crystal  case  functional  remark  result
distorted, bare (100) slab of cubic TaN  surface Ta atom (bonded to 5 N, and to S of the adsorbate; 0.7 Å below the adsorbate-free surface's top heavy atom) beside intact adsorbed H2S, at a coverage of 0.65/nm²  r2SCAN ΔSCF on r2SCAN+rVV10 geometries  its lab check passed, but had no case like this; the thin slab distorts; the surface is metastable, as it has a lower form; the slab is probably too thin, so it may be 0.4 eV off; its calibration, in a metal, may not carry over; at best metastable, as a reacted form is lower  core-level Ta 4f7/2 binding energy (from the Fermi level, calibrated to one measured line) 23.88 eV
hydroxylated α-Al2O3(0001) surface with 15.3 bridging OH groups per nm²  Ta atom (bonded to 5 O, and to O of the surface) of intact adsorbed Ta(OEt)5, at a coverage of 0.73/nm²  r2SCAN ΔSCF on r2SCAN+rVV10 geometries  its lab check passed, but had no case like this; its calibration, in a metal, may not carry over; less sure for a transition metal in a compound  core-level Ta 4f7/2 binding energy (from the vacuum level of the adsorbate-free surface, calibrated to one measured line) 30.60 eV
adsorbate-free Ta(110)  surface Ta atom (bonded to H and 10 Ta, and to C of the adsorbate; level with the adsorbate-free surface's top heavy atom; one of 2 alike) beside intact adsorbed aniline, at a coverage of 0.81/nm²  PBEsol ΔSCF on r2SCAN+rVV10 geometries  its lab check passed, but had no case like this  core-level Ta 4f7/2 binding energy (from the Fermi level, calibrated to one measured line) 21.99 eV; core-level Ta 4f7/2 binding-energy shift (relative to the substrate's own line) 0.42 eV
amorphous Ta2O5 surface with OH at an areal density of 4.7 nm⁻²  surface Ta atom (bonded to 5 O, and to N of the adsorbate; 3.7 Å below the adsorbate-free surface's top heavy atom) beside intact adsorbed pyridine, at a coverage of 0.79/nm²  r2SCAN ΔSCF on r2SCAN+rVV10 geometries  its lab check passed, but had no case like this; one small patch, and a learned potential made the glass; the surface is metastable, as it has a lower form; its calibration, in a metal, may not carry over; less sure for a transition metal in a compound  core-level Ta 4f7/2 binding energy (from the vacuum level of the adsorbate-free surface, calibrated to one measured line) 30.80 eV
hydroxylated wurtzite ZnO(0001), with 5.6 bridging OH per nm²  Ta atom (in Cl4Ta; bonded to 4 Cl, and to 2 O of the surface) of reacted TaCl5 (split into Cl4Ta (on O and Zn) and Cl (on Zn)), coverage 0.92 per nm²  HSE06 ΔSCF on r2SCAN+rVV10 geometries  its lab check passed, but had no case like this; the slab has an unscreened polarization field; the slab's own field lowers the top's lines by roughly 0.2 eV against the substrate's; its calibration, in a metal, may not carry over; other products may be lower; less sure, as electrons probably drifted into a level that the hole pulls down; less sure for a transition metal in a compound  core-level Ta 4f7/2 binding energy (from the vacuum level of the adsorbate-free surface, calibrated to one measured line) 29.60 eV
dehydrated a-SiO2 (strained, exposed Si sites, 1.4 free OH nm⁻²)  Ta atom (bonded to 5 N, and to O of the surface) of intact adsorbed Ta(NMe2)5, at a coverage of 0.69/nm²  PBEsol ΔSCF on r2SCAN+rVV10 geometries  its lab check passed, but had no case like this; one small patch, and a learned potential made the glass; the surface is metastable, as it has a lower form; its calibration, in a metal, may not carry over; at best metastable, as a reacted form is lower; less sure for a transition metal in a compound  core-level Ta 4f7/2 binding energy (from the vacuum level of the adsorbate-free surface, calibrated to one measured line) 30.78 eV